[HSE06] β-Si3N4, nitrogen–silicon divacancy (Vac_N–Vac_Si), charge 0, spin 1/2, on the N site with 3 Si at a mean 1.73 Å, about Cs symmetry, nucleus: Si with 4 N at 1.70 to 1.77 Å, 3.41 Å from the atom with the most spin, mean of 2 alike (remark: the isotropic part lacks core polarization): ²⁹Si isotropic hf coupling (Axx + Ayy + Azz)/3 = 2.38 MHz, silicon-29 dipolar hyperfine coupling constant (A∥ − A_iso)/2 = -0.38 MHz
[r2SCAN] H:Si0.5Ge0.5(100)-2×1 with one terminal H on each of the two atoms of every dimer, recoil ejection of H from the surface, T = 0 K, cell area A = 1.22 nm², outward recoil ⊥ surface, outermost H bound to 1 surface Ge: d(H–Ge) for the bond to the surface before the kick = 1.54 Å, Bader charge on the kicked H atom before the kick = -0.28 e
[PBE0-D3(BJ)/SMD//B3LYP-D4 with no outer waters] reaction [Zn(H2O)6]²⁺ + C2H3N ⇌ [Zn(C2H3N)(H2O)5]²⁺ + H2O in aqueous solution, ligand, in any protonation state: acetonitrile (remark: the same calculation in ωB97M-V/SMD missed its lab check; the method's mean absolute error on like measurements is 8.8 log units): log10 of the complex formation constant at 25 °C = -0.1
[harmonic transition-state theory on rev-vdW-DF2] loss of one H atom from adsorbed CH3CH to the Co/Si-terminated CoSi2(110) surface, leaving CH3C* and H* (remark: this method missed its lab check on barriers; a much lower path may exist): log10(kf/s⁻¹) at 200 °C = 0.6, log10(kf/s⁻¹) at 300 °C = 2.8, log10(kf/s⁻¹) at 400 °C = 4.4, base-10 logarithm of the per-site reverse rate constant in s⁻¹ at 300 °C and unit coverages = 4.8
[RPBE//r²SCAN+rVV10] hydroxylated m-HfO2(-111) (2.3 terminal OH nm⁻², 2.3 bridging OH nm⁻²), reaction O-H* + SiH2(NEt2)2 → O-SiH2(NEt2)* + HNEt2 (first ligand exchange), surface supercell of 1.31 nm² (remark: not checked against measurements; the by-product is still bonded; the reference surface relaxed to a lower form): energy of the adsorbed products relative to the separated reactants, before desorption = 0.99 eV, desorption energy of the volatile product = -0.57 eV
[HSE06 on r²SCAN+rVV10 geometries] w-AlN:La with La at 25% of cation sites, cell relaxed to zero stress, single Al36La12N48 SQS, lowest-energy polarization inversion path found with no imposed uniformity, 48 f.u.: computed band gap Eg (at the transition state) = 3.07 eV
[ωB97M-V without VV10//ωB97X-D3(BJ)] gaseous SiCl3(NHtBu), name: (tert-butylamino)trichlorosilane: permanent dipole moment = 2.87 D
[LAK on r²SCAN geometries] a-In–Ga–Zn–O with cation ratio In:Ga:Zn = 5:1:3, O atom (bonded to 3 In and 1 Zn; to 3 In without the defect; 3.92 Å from the defect) at an O vacancy (charge 0; the missing O was bonded to 2 In, 1 Ga and 1 Zn; nearest metals Ga at 1.8 Å, In at 2.1 Å, In at 2.1 Å, Zn at 2.5 Å and Ga at 3.5 Å) (remark: such values missed their lab check; a learned potential made the glass): ¹⁷O quadrupolar coupling constant C_Q = -2.35 MHz
[rev-vdW-DF2] the reaction MoHCp(CO)3(g) + 5 H2O(g) → Mo(s) + 8 CO(g) + 8 H2(g) (remark: this method missed its lab check, putting depositions too far uphill): electronic energy of reaction = 10.63 eV, free energy change of the reaction at 200 °C, 1 bar of each gas = 2.43 eV, free energy change of the reaction at 300 °C, 1 bar of each gas = 1.09 eV, free energy change of the reaction at 400 °C, 1 bar of each gas = -0.26 eV
[ωB97M-V//ωB97X-D3(BJ)] the gas-phase dissociation CrBr2 → CrBr + Br (remark: not checked against measurements): bond strength (BDE, 0 K) = 3.09 eV
[HISS] F-doped amorphous Ga-Zn-O (one F_O, Ga:Zn = 5:1), at an O site with original bond lengths of 1.80 and 1.83 Å (Ga–O) and 2.03 Å (Zn–O) (remark: a learned potential made the glass; not checked against measurements; one site in one model): energy change on filling the oxygen vacancy from ½F2 (charge 0 before and +1 after, Fermi level at the conduction band edge, negative if favourable) = -3.23 eV, energy change on filling the oxygen vacancy from ½F2 (charge +2 before and +1 after, Fermi level at the conduction band edge, negative if favourable) = -5.86 eV
[r2SCAN] interstitial Cu in amorphous Ge2As3Se5, ensemble mean over amorphous models, lowest-energy site in each (remark: not checked against measurements; a learned potential made the glass; the guest binds to a flaw of the glass in some cells; charge or spin leaves the guest in some cells): E(0/+) - E_VBM = 0.79 eV, E(-/0) - E_VBM = 0.92 eV